Computed values

- Cu4ZnHgSn2Se6Te2 [Cm], +3% uniaxial strain along [010], other dimensions held: PET-OMAD-S (machine-learned potential) energy difference ΔE with respect to the unstrained lattice 5.971 meV atom⁻¹, σ_uniaxial (tensile > 0) 2.541 GPa